| Formula | Space group | Case | Functional | Remark | Result |
|---|---|---|---|---|---|
| a-SiOₓ (x = 1.75, Si40O70 model) | - | reaction Si-O + NH3 → Si-NH2 + H-O of one molecule with one Si-O bond, molecule alongside, prior to cleavage of one 1.63 Å bond chosen for its low-lying saddle point, between the attacked Si (bonded to 4 O) and the leaving O (bonded to 2 Si, angle at O 140°) | r2SCAN+rVV10 | the glass is a bond-switching model | Bader charge of the attacked Si 3.26 e; Bader charge of the leaving O -1.64 e; Bader charge of the molecule's N -1.39 e; Bader charge of the transferred H 0.48 e |
| amorphous SiO2 with 4.1 Si-CH3 per nm² | - | etch step (*O)3Si(CH3) + HF(g) + H2O(g) → (*O)3SiF + CH4(g) + H2O(g) (HF replacing CH3, with H2O as the proton's relay), 1.45 nm² cell, Si site starting with 1.62, 1.64 and 1.67 Å bonds to O and one 1.85 Å bond to C | r2SCAN+rVV10 | one patch of a glass that a learned potential made; one site of one small amorphous model | Si-F distance at the transition state (a bond that the reaction forms) 1.76 Å; O-H distance at the transition state (a bond that the reaction forms) 1.01 Å; C-H distance at the transition state (a bond that the reaction forms) 1.46 Å; F-H distance at the transition state (a bond that the reaction breaks) 1.61 Å; O-H distance at the transition state (a bond that the reaction breaks) 1.17 Å; Si-C distance at the transition state (a bond that the reaction breaks) 2.10 Å |
| wurtzite GaN | P63mc | Hf migration by the vacancy mechanism, path: the lowest for long-range travel within one plane, on Ga's site, paired with a vacancy of Ga, charge -2 | HSE06 | a rival form or path lies close; not checked against measurements | migration volume (positive if pressure raises the barrier) 0.9 Å³; slope of the migration barrier with tensile biaxial strain in the (001) plane 99 meV/%; slope of the migration barrier with tensile strain under uniaxial stress along [100] (minimum over orientations) -26 meV/%; slope of the migration barrier with tensile strain under uniaxial stress along [100] (maximum over orientations) 153 meV/% |
| amorphous Al2O3 film surface with an areal OH density of 7.2/nm² | - | reaction Hthd → thd* + H* (by O-H scission; Hthd = 2,2,6,6-tetramethyl-3,5-heptanedione (enol)), cell footprint 2.22 nm² | optB88-vdW//r2SCAN+rVV10 | r2SCAN+rVV10 missed its lab check on barriers; one patch of a glass that a learned potential made; the slab has a lower form | activation barrier (from the adsorbed state) 0.90 eV; transition-state energy (relative to the separated reactants) -0.73 eV |
| amorphous GaZnO_x (Ga/Zn = 1/2) | - | O atom (bonded to 4 Zn; 3.74 Å from the defect) at an O vacancy holding one H (charge +1; as H on metal; the missing O was bonded to 2 Ga and 1 Zn; nearest metals Ga at 1.7 Å, Zn at 2.9 Å, Ga at 3.0 Å, Zn at 3.4 Å and Zn at 3.4 Å) | r2SCAN | not checked against measurements; a learned potential made the glass; without the cell's charged background, about 0.2 eV higher per unit of positive charge; with the core hole its sign may differ | initial-state O 1s binding-energy shift (relative to its element's mean in the defect-free film) -0.28 eV; initial-state O 1s binding-energy shift (relative to the same atom without the defect) -0.08 eV |
| Ta at the bcc Mo Σ19 (116)[1-10] symmetric tilt boundary | - | A = 0.61 nm² per solute | PBEsol | only its sign in r2SCAN was checked against measurements | Rice-Wang change in the work of separation per solute atom (negative if embrittling) (solute left where the cleavage finds it) 0.40 eV |
| an O vacancy with added N near the interface of amorphous Al2O3 on bixbyite In2O3(001) | - | 4.7 Å into the bixbyite In2O3 from interface 1 | HSE06 | one site in one model; this method missed its lab check | isotropic N-14 hyperfine coupling of the atom with the most spin (charge state +3) 20.9 MHz |
| free-standing (100) slab of polar orthorhombic (Pca21) HfO2 with 6 cation layers | - | polar axis along c, 2 O replaced by NH on each surface per 25 Å² cell | r2SCAN+rVV10 | not checked against measurements; sensitive to the arrangement of H; the k-mesh can miss a band edge | electron affinity (from the bulk band edge, mean of both faces) 0.92 eV |
| gas-phase dissociative ionization e⁻ + GaMe(iPr) → Ga(iPr) + CH3⁺ + 2 e⁻ | - | - | PBE0-D3(BJ)//ωB97X-D3(BJ) | not checked against measurements | thermochemical threshold energy at 0 K 11.49 eV |
| clean (110) surface of tungsten | - | reaction [CHO2]* + MoCl5 → Cl* + [CHO2]MoCl4* at a full inhibitor layer of HCOOH (bound by HCOOH → CHO2* + ½ H2; 7.4 per nm²), surface cell area 1.48 nm², p = 10 Pa | transition-state theory on rev-vdW-DF2//r2SCAN+rVV10 | not checked against measurements; the product can fall back, so it assumes a further step that takes 1 s; with estimated vibrations | log10 of the net rate per site in s⁻¹, ignoring competing reactions (250 °C) -5.3; log10 of the net rate per site in s⁻¹, ignoring competing reactions (400 °C) -6.1; log10 of the net rate per site in s⁻¹, ignoring competing reactions (550 °C) -7.5 |
| non-crystalline InGaZnO4 | - | Ga atom (bonded to 4 O; 3.99 Å from the defect) at interstitial H (charge -1; as H on metal; nearest metals Ga at 1.8 Å, In at 2.0 Å, Zn at 2.3 Å, Ga at 2.9 Å and In at 3.2 Å) | LAK on r2SCAN geometries | such values missed their lab check; a learned potential made the glass; usually not the lowest form at this charge; includes a lasting rearrangement of the glass | quadrupole coupling C_Q of ⁷¹Ga -13.7 MHz |
| isolated Mg⁰–Hf⁰ atom pair | - | lowest electronic state found, positive when Hf carries the partial positive charge | scalar-relativistic r2SCAN | - | dipole moment (0.25 Å apart) 0.59 D; dipole moment (0.3 Å apart) 0.42 D; dipole moment (0.35 Å apart) -0.12 D; dipole moment (0.4 Å apart) -0.54 D; dipole moment (0.45 Å apart) -1.13 D; dipole moment (0.5 Å apart) -2.07 D |
| gaseous MgEt2⁻ | - | doublet, anion of: diethylmagnesium | ωB97X-D3(BJ) | - | Mg-C distance (center to ligand) 2.159 Å; C-Mg-C angle 120 degrees |
| atomic nitrogen on the aluminum-terminated (111) facet of NiAl in the CsCl structure (one adatom per cell) | - | slab cell with in-plane area A = 128 Å^2 | r2SCAN | not checked against measurements | fraction of reflected electrons that keep their in-plane wavevector 0.60; fraction of electrons reflected into another band 0.11 |
| SiCl4/InAs(110) adsorption system with a bare substrate | - | molecular adsorbate, areal density 0.64 nm⁻² | r2SCAN+rVV10 | at best metastable, as a reacted form is lower in r2SCAN+rVV10 | shortest nonbonded distance from adsorbate Cl to surface In 3.22 Å; largest change in Si-Cl bond length on adsorption 0.016 Å |
| Σ25 (430)[001] symmetric tilt grain boundary in rock-salt MgO | - | - | r2SCAN | not checked against measurements | work of cleaving the perfect crystal on the boundary's planes 4.40 J/m² |
| hydroxylated wurtzite ZnO(0001) surface with a bridging OH density of 5.6 nm⁻² | - | reaction O-H* + O-Sn(NMe2)3* → (O)2Sn(NMe2)2* + HNMe2 (later ligand exchange; following O-H* + Sn(NMe2)4 → O-Sn(NMe2)3* + HNMe2; the grafted Sn is bonded to one O and one OH of the surface), cell cross-section 1.08 nm² parallel to the surface | rev-vdW-DF2//r2SCAN+rVV10 | r2SCAN+rVV10 missed its lab check on barriers; the polar slab has an unscreened field | activation barrier 0.43 eV; reverse barrier (from the adsorbed products) 0.82 eV; overall barrier (largest rise from any state to a later one, desorption included) 0.78 eV |
| elementary step MoO2I2* → MoO2I* + I* on Si-terminated MoSi2(10-11) (hexagonal phase) | - | - | r2SCAN+rVV10//rev-vdW-DF2 | the same calculation in rev-vdW-DF2 missed its lab check; it probably has a faster way to split | activation barrier from the adsorbed reactant 0.03 eV; energy of the transition state relative to the gas-phase reactant -4.03 eV |
| monoclinic zirconia | No. 14 | As substitutional on Zr (As_{Zr}), charge -2, spin 1/2, about C1 symmetry, nucleus: Zr with 7 O at 2.06 to 2.28 Å, 3.16 Å from the atom with the most spin | HSE06 | this charge is never the stable one | quadrupole coupling eQVzz/h of ⁹¹Zr -21.5 MHz; field-gradient asymmetry η 0.76; net spin on the atom (in its Voronoi cell) 0.013 electrons; net d spin on the atom (in its PAW sphere) 0.007 electrons |
| amorphous Ta2O5 film surface with an areal OH density of 4.7/nm² | - | HfCl4 adsorbed on a full inhibitor layer of aniline (bound by aniline + OH* → C6H6N* + H2O; 3.9 per nm²), cell footprint 1.27 nm² | HSE06-D3(BJ)//r2SCAN+rVV10 | not checked against measurements; one patch of a glass that a learned potential made; the slab has a lower form | molecular adsorption energy (negative if bound) -0.73 eV |
| gaseous CCl | - | name: chloromethylidyne radical | ωB97M-V//ωB97X-D3(BJ) | - | C 2p share of the extra electron's orbital in the relaxed anion 85 %; Cl 3p share of the extra electron's orbital in the relaxed anion 13 %; root-mean-square radius of the extra electron's orbital in the relaxed anion 1.5 Å |
| tetragonal (P42/nmc) ZrO2 with Al on 6.25% of the cation sites, Ga on 6.25% of the cation sites and compensating vacancies on 3.12% of the O sites | - | stress-free, one quasi-random Zr28Al2Ga2O62 cell | r2SCAN+rVV10 | the tetragonal cell is distorted, and is tetragonal only on average | volume per cation site 33.16 Å³ |
| clean Si(001)-2×1 terminated by a monolayer of Sb | - | neutral Ga atom on Si's site, cell cross-section 2.36 nm² parallel to the surface | HSE06-D3(BJ)//r2SCAN+rVV10 | r2SCAN+rVV10 missed its lab check; its electronic state is in doubt | segregation energy from the ninth atomic layer to the second atomic layer (negative if favourable) -0.43 eV; segregation energy from the ninth atomic layer to the third atomic layer (between the dimer rows) (negative if favourable) -0.24 eV; segregation energy from the ninth atomic layer to the fourth atomic layer (between the dimer rows) (negative if favourable) -0.14 eV; segregation energy from the ninth atomic layer to the fourth atomic layer (under a dimer row) (negative if favourable) 0.03 eV; segregation energy from the ninth atomic layer to the sixth atomic layer (negative if favourable) -0.03 eV |
| reaction CH3C(O)O* + O* → CH2C(O)O* + OH* on the Ni(111) surface | - | - | RPBE//rev-vdW-DF2 | the barrier may be too low, as DFT didn't follow the whole path | activation barrier from the separately adsorbed reactants 1.77 eV |